cubic CsPbBr3 (space group Pm-3m), +4.5% shear strain between [110] and [001] / DFT-PBEsol / average distance from each atom to its closest neighbor 3.172 angstrom / minimum first-shell coordination distance d_min of Cs 4.093 angstrom / longest Cs bond length in the first coordination shell 4.225 angstrom
BaGdSi4 (space group Immm), +1% biaxial strain in the (010) plane / DFT-PBEsol / computed band gap E_g 0.00 eV